DFT results

## LaIrGe3 in I4mm
GGA-PBEsol results
volume: 19.6 Å³ per atom